Within HSE06, Sc3O4F (Pnma, #62) is found to have a calculated bandgap energy of 6.5 eV. LuAg4Sc3S8 (Pm) was studied in r2SCAN, where its formation enthalpy equals -1.4 eV/atom. barium titanium oxide (BaTi4O9) (Pmmn, #59) was studied in HSE06, where its calculated minimum direct band gap equals 4.69 eV and its calculated band gap with SOC equals 4.43 eV. In experiments on it, the band gap is 3.7 eV. Within r2SCAN, inverse spinel CuGa2O4(100) (Imma, #74) is found to have a VBM depth below vacuum of 6.5 eV.